Simulation summary

| crystal | space group | system | theory | remark | result |
|---|---|---|---|---|---|
| orthorhombic SrMnIrAs2 | F222 | +1.6% [001] uniaxial strain | optPBE-vdW | - | magnetization M 0.00 μB per atom |
| Ir2NiSn | P4/mmm | on the lattice of Co2NiSn | DFT (LDA) | - | calculated band gap 0.00 eV |
| cubic NiTe2 | Pa-3 | - | DFT-PBEsol | - | polycrystalline longitudinal sound velocity 4.226 km s⁻¹; shear sound speed (polycrystalline) 2.219 km s⁻¹; elastic-constant Debye temperature TD 268.0 K |
| monoclinic TiCr3C2N2 | C2/m | - | DFT-r2SCAN | - | volume per atom 8.6 Å³/atom |
| tetragonal MgHgPb2P4 | I-4 | at the lattice parameters of MgHgSn2P4 | DFT-PBEsol | - | calculated band gap 0.00 eV |
| Ge2TeSe | P4/mmm | +0.5% uniaxial strain along [110] | r2SCAN+rVV10 | - | E(ε) − E(0) 0.292 meV per atom; σ (uniaxial, tension positive) 0.902 GPa |
| tetragonal RuCu8 | I4/mmm | - | PET-OMat-S (machine-learned potential) | - | arithmetic mean of the Voigt and Reuss shear moduli 49.31 GPa; polycrystalline Young's modulus (Hill) 133.7 GPa; stiffness matrix element C11 233.5 GPa; stiffness matrix element C12 87.84 GPa; stiffness matrix element C13 141.6 GPa; stiffness matrix element C33 175.8 GPa |
| ScVTa2O8 | P2 | - | r2SCAN+SOC | - | maximum local spin moment 1.826 Bohr magnetons; largest absolute orbital contribution to an atom's magnetic moment 0.040 Bohr magnetons |
| rhombohedral V2CAs2 | R-3m | - | r2SCAN+D3(BJ) | - | E_f -0.44 eV atom⁻¹ |
| tetragonal LaCuF4 | P4/mmm | - | DFT-r2SCAN | - | effective mass of electrons 0.58 m_e |
| tetragonal Mn3Pd4In | I4/mmm | - | BEEF-vdW | not the ground state; doubtful: it relaxed to a cell whose proportions differ from the given one's by over 8% | magnetization M 1.66 μB per atom |
| CuCrCl3Br | P1 | - | r2SCANh | not the ground state | magnetization M 0.00 μB per atom |
| rhombohedral TiAlO3 | R-3 | under biaxial strain of +1.5% in the (0001) plane | PBEsol+DMFT | - | largest persistent d-electron local moment in the paramagnet 0.684 Bohr magnetons; max. d-shell μ_inst 1.356 Bohr magnetons; effective mass enhancement 2.380 |
| cubic MnTiF6 | Fm-3m | under biaxial strain of -0.5% in the (111) plane | DFT-r2SCAN | - | magnetization M 0.62 μB per atom |
| tetragonal PdNi3Ge2 | P4mm | - | mBEEF | - | E_f -0.42 eV atom⁻¹ |
| trigonal NbMo3Se7Te | P3m1 | under biaxial strain of -1% in the (0001) plane | GFN1-xTB (tight binding) | - | mean density of states in a window of roughly ±0.4 eV centred on EF 0.375 states/eV per atom; E(ε) − E(0) 1.664 meV per atom; avg. in-plane stress (+ = tension) -1.379 GPa |